Calculated properties

V substituting for Ti in Zr2TiSi2 (P4/mbm) (1 in 6) was studied in LDA, where its density of states within about 0.4 eV of the Fermi energy equals 0.837 states/eV per atom.
Neutral gallium on the lanthanum site (GaLa) in ordered LaNi2In0.5Ga1.5 (P-4m2, no. 115) (cell size N_atoms = 30) was studied in r2SCAN, where its density of states within about 0.4 eV of the Fermi energy equals 0.677 states/eV per atom.